First-principles data

[PBEsol ΔSCF on r2SCAN+rVV10 geometries] (101) surface of α-cristobalite SiO2 with a single-silanol density of 4.9 nm⁻², Al atom (in C2H4Al; bonded to 2 C, and to 2 O of the surface) of the adsorbed product of the step O-AlEt2* → O-Al(CH2CH2)* + C2H6 (earlier: AlEt3 monomer binds at O-H and loses Et as C2H6), adsorbate coverage of 0.61 per nm² (remark: not checked against measurements; the product may have lower forms): Al 2p3/2 BE shift vs. Al bonded to 3 C in AlEt3(g) = 0.27 eV
[ωB97X-D3(BJ)] gaseous Ti(NMe2)3(O2CH)⁺, doublet, cation of: tris(dimethylamido)(formato)titanium: vibrational zero-point energy = 7.376 eV
[ωB97M-V//r2SCAN+rVV10] clean TiO2(110) (rutile), etch step *TiCl + HCl(g) → *TiCl-Cl + H (on 1 O) (HCl splitting its H-Cl bond; once the site has reacted with 1 HCl), simulation cell with a 1.15 nm² cross-section parallel to the surface (remark: not checked against measurements; sensitive to the slab's thickness): energy of adsorption before the reaction step (negative if bound) = -0.55 eV
[r2SCAN-D4/SMD//B3LYP-D4] cleavage of the Si–O bond by aqueous OH⁻ in the Si(OSiH3)(OH)2-OSiH3 cluster model of SiO2, etchant at 1 mol/L, no additional explicit waters, associative path (remark: this method missed its lab check; the change with temperature is unreliable; with so few waters the barrier may be far off): log10(k_Eyring/s⁻¹) per bond at 80 °C with 1 mol/L etchant = 4.0
[r2SCAN-D4//ωB97X-D3(BJ)] gas-phase dissociative ionization e⁻ + Hf(NiPr2)(OMe)3 → Hf(OMe)3⁺ + NiPr2 + 2 e⁻ (remark: not checked against measurements): 0 K thermochemical limit for the reaction = 9.69 eV
[DD-PBE0 on HSE06 geometries] GaN, platinum at the gallium position, charge +1, spin 1, about Cs symmetry, nucleus: Ga with 4 N at 1.93 to 1.99 Å, 3.24 Å from the atom with the most spin, mean of 2 alike (remark: the ground state is unsure): ⁶⁹Ga nuclear quadrupole coupling eQV_zz/h = 15.8 MHz, N↑ − N↓ in the atom's Voronoi cell = 0.007 electrons
[transition-state theory on HSE06-D3(BJ)//r2SCAN+rVV10] β-Si3N4(0001) with 6.0 NH2 and 6.0 NH per nm², reaction N-H* + Ti(OMe)4 → N-Ti(OMe)3* + MeOH (first ligand exchange), 1.50 nm² cell (remark: r2SCAN+rVV10 missed its lab check on barriers; the products lie above the transition state): log10(k/s⁻¹) from the adsorbed state at 100 °C = 6.0, log10(k/s⁻¹) from the adsorbed state at 200 °C = 7.5, log10(k/s⁻¹) from the adsorbed state at 300 °C = 8.6, log10(k/s⁻¹) from the adsorbed state at 400 °C = 9.3
[PBEsol molecular dynamics] single-layer WS2 nanosheet, one impact of a neutral 50 eV Ar atom, θ = 0°, impact point 0.1 Å from the topmost atom, S, trajectory 0.10 Å from top-level S and 1.73 Å from W lying 1.6 Å beneath the top, T = 0 K (remark: not checked against measurements; one trajectory, not a mean): number of slab bonds broken and not re-formed between the remaining atoms after relaxation = 0.00, N_new, new bonds in the slab between remaining atoms after relaxing = 0.00
[HISS] O vacancy with added H and F near the interface of GeO2 on Ge(001), 0.4 Å deep in a-GeO2, measured from interface 1 (remark: one site in one model; one charge is only metastable; the same calculation in HSE06 missed its lab check): defect level (+2/+1) above E_V of germanium = 1.25 eV, defect level (+1/0) above E_V of germanium = -0.95 eV
[RPBE] diffusion of the pair of substitutional O and a vacancy on N sites along the Σ11 (113)[1-10] symmetric tilt grain boundary in rock-salt TiN (remark: not checked against measurements): E_segr vs the same defect in bulk TiN (<0 = bound) = -0.65 eV
[r2SCAN on HSE06 geometries] cubic diamond (C), substitutional technetium, charge 0, spin 1/2, about D2d symmetry, nucleus: C with 4 C at 1.54 to 1.56 Å, 2.96 Å from the atom with the most spin, mean of 8 alike (remark: in a test radical the isotropic part was over 25% off the all-electron value): isotropic ¹³C hyperfine coupling constant = -1.55 MHz, axial component b of the carbon-13 hyperfine tensor (A∥ = a + 2b) = 0.66 MHz
[DFT-r2SCAN] an extra Y atom in amorphous La2O3, charge +3, mean over cells (remark: a learned potential made the glass): Bader charge of Y in the initial state of the migration = 2.20 e, total magnetic moment in the initial state of migration = 0.0 μB, minimum Y–neighbour separation at the beginning of the migration path = 2.20 Å, strain energy of the glass in the initial state of migration = 3.63 eV
[DD-PBE0 on HSE06 geometries] β-Ga2O3, hafnium at the gallium position paired with lithium at the gallium position, charge +1, spin 1, on the Ga site with 4 O at a mean 1.84 Å and the Ga site with 6 O at a mean 2.00 Å, about C1 symmetry, nucleus: Ga with 6 O at 1.93 to 2.06 Å, 2.01 Å from the atom with the most spin: ⁶⁹Ga nuclear quadrupole coupling eQV_zz/h = 12.4 MHz, N↑ − N↓ in the atom's Voronoi cell = -0.007 electrons
[TASK on r2SCAN+rVV10 geometries] 2H-WS2 (P63/mmc) with a substitutional Ge_S density of 7.7×10²⁰ cm⁻³ (2.08% of the S sublattice), bulk vdW solid, neutral dopant array, undoped-host lattice parameters from r2SCAN+rVV10, site point group 3m, SOC off (remark: not checked against measurements; another form is close in energy, and other methods may prefer it): energy of the conduction valley at 0.25 of the way from K to H relative to the band edge in the undoped host = 0.023 eV, change on doping in the energy of the conduction valley at 0.25 of the way from K to H relative to the band edge = 0.033 eV
[r2SCAN+rVV10] SiMe3(NMe2) adsorbed on bare Ge(111), with adatoms and rest atoms (2×2), coverage 0.60 per nm², intact (remark: this method missed its lab check): electronic adsorption energy ΔE_ads, exothermic negative = -0.98 eV
[BEEF-vdW on rescaled rev-vdW-DF2 geometries] one Pd atom filling a single Ni vacancy 0.1 Å beneath the Ni/Si-terminated (010) facet of NiSi, lattice parameters b < a < c (remark: the same calculation in rev-vdW-DF2 missed its lab check on pure metals): substitution energy of Pd for Ni relative to solid Pd and ferromagnetic bulk Ni = -0.31 eV, segregation energy ΔE_seg referenced to a like site 5.0 Å beneath the surface (negative values favour this site) = -0.65 eV